Simulation summary

1. Bi3Sn3Cu5Au (space group No. 156), neutral Au(Sn) (site 2 of 3), 36-atom cell, chemical potentials of the pure elements: mBEEF (remark: doubtful: it includes the strain energy of another functional's geometry) formation energy 0.49 eV
2. PbZr3O8 (space group No. 121), neutral Vac(Zr) (4-fold site), 24-atom cell, chemical potentials of the pure elements: DFT (PBEsol) formation energy 16.38 eV